First-principles data

| Compound | Space group | Method | Remark | Mean electron mass [m_e] |
|---|---|---|---|---|
| ZnCa<sub>2</sub>O<sub>3</sub> | C2/m | HSE06 | - | 0.35 |
| Pb3CdSnS5 | R3m | PBEsol | doubtful: the gap is so narrow that the bands may be inverted | 0.14 |
| AlScCuAgS<sub>4</sub> | I-4 | SOGGA11 | - | 1.21 |
| BiIrZr | F-43m | PBEsol | - | 0.08 |